DFT results

## CoCuSn4 (P4/mmm), (101) surface, 10.8 Å film
HSE12s results
calculated energy band gap: 0.00 eV

## CuBiS2 (Fdd2, No. 43), (100)-oriented surface, 5.7 Å thick film
vdW-DF3-opt1 results
calculated energy band gap: 0.00 eV
measured: bulk CuBiS2 (Pnma): band gap 1.65 eV

## ScGaN2 (C2/m, No. 12)
r²SCAN results
calculated energy band gap: 1.60 eV

## PrCo2Si2 (I4/mmm, No. 139), (100)-oriented surface, 3.9 Å thick film
r²SCAN results
calculated energy band gap: 0.00 eV

## CdInPSe (R3m)
r2SCAN+D4 results
calculated energy band gap: 0.99 eV

## SnGe5 (Cmc21, No. 36), (110)-oriented surface, 12.3 Å film with H-terminated surfaces
HISS results
calculated energy band gap: 1.59 eV

## Pd2Ni, (001) thin film, approx. thickness: 12 Å, orientation: {110} (parent cubic basis)
HSE06 results
calculated energy band gap: 0.00 eV

## MgAl2Se3S (Cm, No. 8)
SCAN results
calculated energy band gap: 2.61 eV

## ScNiGa2 (Cmcm, No. 63), (001)-oriented surface, 12.8 Å thick film
HSE06 results
calculated energy band gap: 0.00 eV

## W2Pt3Pd (Pmm2, No. 25), (110)-oriented surface, 6.8 Å thick film
vdW-DF2 results
calculated energy band gap: 0.00 eV

## Li4SO (P4/mmm, No. 123)
GW (G0W0@PBE) results
calculated energy band gap: 4.65 eV

## TiRh6Al5 (Cmmm, No. 65), (010)-oriented surface, 6.3 Å thick film
HSE06 results
calculated energy band gap: 0.00 eV

## Nb5Mo (C2/m, No. 12)
HSEsol results
calculated energy band gap: 0.00 eV

## Pt2Al3 (P-3m1, No. 164), (11-20)-oriented surface, 6.3 Å thick film
vdW-DF-cx results
calculated energy band gap: 0.00 eV

## Ti2SbTe2 (R-3m, No. 166)
HSE06+D3(BJ) results
calculated energy band gap: 0.00 eV

## Cr2ZrS4 (C2/m, No. 12), (001)-oriented surface, 5.4 Å thick film
BEEF-vdW results
calculated energy band gap: 0.00 eV